| crystal | symmetry | theory | formation energy [eV per atom] |
|---|---|---|---|
| Ba$_2$K$_2$O$_9$Te$_2$ | P$\bar{3}$m1 | HSE | -1.67 |